Simulation summary

| Crystal | Space group | Functional | Computed smallest valence-to-conduction band separation at the same k-point [eV] | Computed E_g (with SOC) [eV] |
|---|---|---|---|---|
| C9H21P | #2 | HSE06 | 5.84 | 5.62 |